First-principles data

At the rev-vdW-DF2 level, a bilayer of GaSe-type Ga2SSe (S-Ga-Ga-Se from the bottom) on H-MoTe2 midway between AbA BccB and AbA CaaC stacking (atomic planes listed from the bottom, A/B/C for anions, layers strained to share one in-plane unit cell) (remark: not checked against measurements; sensitive to the choice of valence shells) shows an energy relative to AbA BccB stacking of 22.48 meV per unit cell and a van der Waals gap (distance between facing atomic planes) of 3.410 Å.